First-principles data

Within DFT-PBEsol, monoclinic ordered Ba0.25Sr0.75CdSbBr (space group No. 6) is found to have a volume of 31.9 Å³/atom.